Relaxed structures from a DFT study of the gas-phase protolysis MoO2Cl2 + PH3 → MoO2(PH2)Cl + HCl

They can include metastable forms and fragments. Learned potentials proposed many of the starting structures.

A free molecule (1 Cl, 2 H, 1 Mo, 2 O and 1 P atoms, singlet), relaxed in ωB97X-D3(BJ):
7
pbc="F F F"
Mo 0.774 0.174 0.334
Cl 0.359 2.384 0.243
O 1.007 -0.381 1.884
O 2.067 -0.286 -0.603
P -1.073 -1.172 -0.502
H -1.975 -0.4 0.285
H -1.161 -0.319 -1.64
